Computed values

At the r²SCAN+rVV10 level, the F-terminated α-cristobalite SiO2(101) surface (4.9 F/nm²) after adsorption of 3.7 HF molecules per nm² (1.63 nm² surface cell) (remark: a rebuilt layer, which a real surface needn't reach) shows a mean Bader charge before the modification (lifted surface O bonded to 1 H of the added atoms) of -1.68 e, a mean Bader charge after the modification (lifted surface O bonded to 1 H of the added atoms) of -1.46 e, a mean length of the intact back bonds to Si before the modification (lifted surface O bonded to 1 H of the added atoms) of 1.615 Å and a mean length of the intact back bonds to Si after the modification (lifted surface O bonded to 1 H of the added atoms) of 1.600 Å.
At the r²SCAN-D4/SMD//B3LYP-D4 level, the aqueous cleavage of the Zr-N bond of Zr(OH)3-NHZr(OH)3 (a cluster model of the oxidised surface of a nitride of Zr) by acid hydrolysis with H3O⁺ (3 further explicit waters, etchant at 1 mol/L, hydrolysis) (remark: this method missed its lab check; includes the metal's uptake of water; the metal may hold too few waters; forms with a further bridge, which can be much lower, were left out) shows a Gibbs energy of the reactant complex relative to the separated reactants (25 °C) of -153.1 kJ/mol and a Gibbs energy of the product complex relative to the separated reactants (25 °C) of -179.5 kJ/mol.
At the r²SCAN ΔSCF on r²SCAN+rVV10 geometries level, a C atom (in C3H9Si; bonded to 3 H and Si; one of 3 alike) of the adsorbed product of the step N-H* + SiMe3(NMe2) → N-SiMe3* + HNMe2 on NH-terminated TiN(111) (1 ML of NH on the sites of the next N layer) (surface coverage 1.08 nm⁻²) (remark: not checked against measurements; an idealized termination; the product may have lower forms) shows an initial-state part of the C 1s shift (relative to C bonded to 3 H and Si in gaseous SiMe3(NMe2), after adding the adsorbate-free surface's work function) of -0.58 eV.
According to r2SCAN meta-GGA, a pair made of a substitutional nitrogen impurity and a nickel interstitial defect (N(Si)–Ni(i)) in diamond cubic silicon [Fd-3m, cubic] (charge +1, Cs symmetry, local vibrational mode: the only one found about its light atoms) (remark: the structure may be metastable in r2SCAN; further local modes may be missing) has an isotope shift of the harmonic wavenumber (¹⁵N in place of ¹⁴N at the defect's N) of -17.7 cm-1.
According to optB88-vdW on rev-vdW-DF2 geometries, an ordered monolayer of the thiol C11H24OS (R-SH → RS* + ½ H2, R = 11-hydroxyundecyl) on clean Ru(0001) (surface density 4.54 molecules per nm², 2 in each cell) (remark: this kind of calculation missed its lab check; such changes were mostly too negative; noisy by about 0.05 eV) has a change in work function on coating of -2.14 eV.
According to DD-r²SCAN, Si on Ga's site next to a vacancy of O in InGaZnO4 [P2/m] (with its cations ordered, on the O site with 1 Ga + 3 In neighbours at a mean 2.15 Å, net spin 0 μB at charge +3 and 1 μB at charge +2) (remark: one charge is never the lowest (negative U); the pair isn't bound at some charges; such barriers missed their lab check, and real ones can be far lower) has a classical capture barrier from the configuration-coordinate curves (hole capture at charge +2) of 1.18 eV.
At the TASK level, near-interfacial V_O in an amorphous SiO2/InGaZnO4 bilayer, both layers amorphous (z = 6.3 Å into amorphous InGaZnO4, with z = 0 at interface 2) (remark: one site in one model; shallow levels aren't counted; a lower structure may be missing) shows a stable charge with the Fermi level at the VBM of amorphous InGaZnO4 of 2 e and a stable charge with the Fermi level at the CBM of amorphous InGaZnO4 of 0.00 e.
According to ωB97M-V//ωB97X-D3(BJ), the gas-phase ion-pair formation e⁻ + TaF5(NMe3) → TaF5⁻ + NMe3⁺ + e⁻ (remark: not checked against measurements) has a thermochemical threshold energy at 0 K of 8.00 eV.
At the ωB97M-V//ωB97X-D3(BJ) level, the gas-phase dissociative ionization e⁻ + Cu(dmap) → Cu⁺ + dmap + 2 e⁻ (dmap: 1-dimethylamino-2-propoxo) (remark: not checked against measurements) shows a thermochemical threshold energy at 0 K of 10.82 eV.
According to ωB97X-D3(BJ), gaseous Ir(CH3O)Cl2 (remark: a ground state's spin is unsure) has a dipole moment of 3.28 D.
At the RPBE on r²SCAN geometries level, Fe solute in titanium disilicide (TiSi2) [Fddd, orthorhombic] (rich conditions defined by equilibrium with the elemental solids or by vacancy formation energies falling to zero, other intermetallic or compound phases disregarded) (remark: the same calculation in r2SCAN missed its lab check; this route is in doubt) shows an equilibrium activation energy of diffusion by Ti vacancies, from its most stable site (Ti-rich) of 7.97 eV and an equilibrium activation energy of diffusion by Ti vacancies, from its most stable site (Si-rich) of 5.53 eV.
According to harmonic transition-state theory on rev-vdW-DF2, dissociation of adsorbed Nb(CH3)3Cl into Nb(CH3)3* and Cl* on Si-terminated NbSi2(10-12) (remark: this method missed its lab check on barriers; the barrier may be far too high, as the path may not begin at the reactant's lowest pose) has a log10 of the forward rate constant in s⁻¹ (200 °C) of 7.9, a log10 of the forward rate constant in s⁻¹ (300 °C) of 8.7 and a log10 of the forward rate constant in s⁻¹ (400 °C) of 9.3.
At the r²SCAN-D4//ωB97X-D3(BJ) level, the gas-phase dissociation SnMeBr2 → SnMeBr + Br (remark: not checked against measurements) shows a bond dissociation energy at 0 K of 2.22 eV.
At the r²SCAN+rVV10 level, the band of the Mo-F stretch of F bonded to Mo (mixed with the bend of OH bonded to two Al; the higher in wavenumber of 2 such; one mode per cell) at the reacting site after the step O-H* + MoF6 → O-MoF5* + HF on hydroxylated α-Al2O3(0001) (15.3 bridging OH/nm²) (cell area 1.4 nm²) (remark: not checked against measurements; the product may have lower forms) shows an infrared intensity (per cell, field normal to the surface) of 49 km/mol.
At the PBE0-D3(BJ)//ωB97X-D3(BJ) level, gaseous MoEtCl3 (name: trichloro(ethyl)molybdenum) (remark: not checked against measurements) shows a vertical ionization energy of 8.43 eV, an adiabatic ionization energy (the cation is rearranged) of 8.10 eV, a vertical electron affinity of 1.50 eV, an adiabatic electron affinity of 2.21 eV and an anion vertical detachment energy of 2.90 eV.
At the r²SCAN+rVV10 level, wurtzite-structure GaN containing 8.33 at.% calcium and 8.33 at.% silicon relative to total cations (film orientation (0001), -2% biaxial strain, Ga40Ca4Si4N48 simulation cell, one quasi-random structure) shows a density of 5.747 g/cm³, an effective polar phonon frequency (perpendicular to c) of 563 cm-1 and an effective polar phonon frequency (along c) of 534 cm-1.
At the PBE0-D3(BJ) on r²SCAN+rVV10 geometries level, the reaction Si-N + H2O → Si-OH + H-N of one molecule with one Si-N bond in a-Si4O5N2 (at one 1.84 Å bond picked for a low transition state and for a low product, with the attacked Si bonded to 3 O and 1 N, and the leaving N to 3 Si at angles of 110° and 142° to the bond) (remark: the same calculation in r2SCAN+rVV10 missed its lab check on reaction energies; a learned potential made the glass) shows a reaction energy (from the free gas and the empty glass, negative if favourable) of -2.58 eV.
According to r2SCAN meta-GGA, a hydrogen interstitial defect (H(i)) in zinc-blende boron arsenide (energetically preferred configuration in each charge state) (remark: not checked against measurements) has a relaxation volume (charge -1, Fermi level at the valence band top) of 6.6 Å³, a relaxation volume (charge -1, Fermi level at the conduction band bottom) of 7.7 Å³, a slope of the formation energy with tensile biaxial strain in the (001) plane (charge -1, Fermi level at the valence band top) of -89 meV/%, a slope of the formation energy with tensile strain under uniaxial stress along [110] (charge -1, Fermi level at the valence band top, minimum over orientations) of -67 meV/% and a slope of the formation energy with tensile strain under uniaxial stress along [110] (charge -1, Fermi level at the valence band top, maximum over orientations) of -20 meV/%.
According to r2SCAN meta-GGA, Bi at the Cu(111)/α-Al2O3(0001) coincidence interface with O-terminated α-Al2O3 (substituting on the most open Cu site, one solute atom per 0.72 nm², matched at 13:4 surface cells, rotated by 13.9°, Al2O3 strained by -4.2% and -4.2%) (remark: not checked against measurements; an idealized interface, with no sites tried inside the Al2O3; the host has moments that may be an artifact) has a segregation energy from a substitutional site in bulk Cu (negative if bound) of -0.43 eV.
According to B3LYP-D4/C-PCM, Ge-O bond breaking by OH⁻(aq) in GeO2 modeled as a GeCl2(OH)-OGeH3 cluster (plus 3 explicit H2O, etchant conc. 1 M, proceeding associatively) (remark: this method missed its lab check) has a Gibbs energy rise at 25 °C (between the two points that set ωB97M-V's barrier) of 53.9 kJ/mol.
At the r²SCAN-D4/SMD//B3LYP-D4 level, the aqueous cleavage of the Sn-O bond of Sn(OH)3-OIn(OH)2(H2O) (a cluster model of an oxide of In, Ga, Zn or Sn, such as IGZO or ITO) by acid hydrolysis with H3O⁺ (3 further explicit waters, etchant at 1 mol/L) (remark: this method missed its lab check; includes the metal's uptake of water; the metal may hold too few waters; forms with a further bridge, which can be much lower, were left out) shows a Gibbs energy of the reactant complex relative to the separated reactants (25 °C) of -118.1 kJ/mol and a Gibbs energy of the product complex relative to the separated reactants (25 °C) of -84.3 kJ/mol.
According to r²SCAN + Landauer transport, the CsCl-type RuAl(110) / 28.6 O atoms per nm² / CsCl-type RuAl(110) junction (listed from the bottom up, close-packed rows parallel) (remark: this method missed its lab check on sharp joins of pure metals; an idealized interface; tunneling, so only an order of magnitude; a lower structure may exist) has a specific resistance of 296 fΩ m², a mean electron reflection probability of 99.8 % and a Landauer conductance per area of 0.003372 ×10¹⁵ S/m².
At the harmonic transition-state theory on RPBE//rev-vdW-DF2 level, decomposition of adsorbed CCC to adsorbed C2 and adsorbed atomic carbon on the Ir(111) surface shows a log10 of the forward rate constant in s⁻¹ (200 °C) of 2.7, a log10 of the forward rate constant in s⁻¹ (300 °C) of 4.5, a log10 of the forward rate constant in s⁻¹ (400 °C) of 5.8 and a log10 of the backward rate constant in s⁻¹ (300 °C, per site at unit coverages) of 1.0.
At the LAK on r²SCAN geometries level, an O atom (bonded to 4 In; 3.00 Å from the defect) at interstitial H (charge -1; as a hydroxyl; nearest metals In at 2.6 Å, In at 2.7 Å, In at 3.0 Å, In at 3.2 Å and In at 3.2 Å) in amorphous In2O3 (remark: such values missed their lab check; a learned potential made the glass; it may ionize in a larger cell; metals trap two of the electrons, and in HSE06 such forms are almost never as stable as charge +1; includes a lasting rearrangement of the glass) shows a quadrupole coupling C_Q of ¹⁷O of 2.59 MHz.